monoclinic CuMg(SO4)2 (#14) by r2SCAN+U → average Bader charge of Cu 1.36 e, average Bader charge of Mg 1.79 e, average Bader charge of S 4.12 e, average Bader charge of O -1.42 e
KGeF3 (P21/m) by r2SCAN+rVV10 → average Bader charge of K 0.90 e, average Bader charge of Ge 1.45 e, average Bader charge of F -0.78 e
cubic YVFe4 (#216) by r²SCAN → average Bader charge of Y 1.48 e, average Bader charge of V 0.64 e, average Bader charge of Fe -0.53 e
orthorhombic LiBiZnO4 (#74) by r²SCAN → average Bader charge of Li 0.91 e, average Bader charge of Bi 2.53 e, average Bader charge of Zn 1.35 e, average Bader charge of O -1.20 e
orthorhombic TiTa5W6 (#71) by r²SCAN → average Bader charge of Ti 1.26 e, average Bader charge of Ta 0.65 e, average Bader charge of W -0.75 e
orthorhombic Sr2Rh3Ge5 (#72) by r²SCAN → average Bader charge of Sr 1.36 e, average Bader charge of Rh -0.73 e, average Bader charge of Ge -0.11 e
triclinic C17H15N3 (#2) by r2SCAN+rVV10 → average Bader charge of C 0.20 e, average Bader charge of H 0.03 e, average Bader charge of N -1.29 e
Rb2ZrCl4F2 (C2/m) by r2SCAN+rVV10 → average Bader charge of Rb 0.89 e, average Bader charge of Zr 2.62 e, average Bader charge of Cl -0.72 e, average Bader charge of F -0.76 e